First-principles data

compound, system, theory, remark, result
amorphous SiO2 surface bearing 4.1 OH groups per nm², "reaction O-H* + Mo(NtBu)2(NMe2)2 → O-Mo(NtBu)2(NMe2)* + HNMe2 (Mo(NtBu)2(NMe2)2 = bis(tert-butylimido)bis(dimethylamido)molybdenum) at a full inhibitor layer of butylphosphonic acid (bound by BuPO3H2 + OH* → PC4H10O3* + H2O; 3.4 per nm²), less one molecule per cell,, slab cell with a surface area of 1.45 nm²", HSE06-D3(BJ)//r2SCAN+rVV10, not checked against measurements; one patch of a glass that a learned potential made; the slab has a lower form, "ΔE, separated reactants → adsorbed products -0.18 eV; ΔEr for non-interacting reactants going to non-interacting products 0.90 eV"
cyclo[C(CHCH)CH(O)CHCHCHCH]_ads → cyclo[C(CHC)CH(O)CHCHCHCH]_ads + H_ads at the ruthenium (10-11) surface, -, optB88-vdW//rev-vdW-DF2, not checked against measurements, "surface reaction energy ΔE, each adsorbate in its own cell -0.35 eV"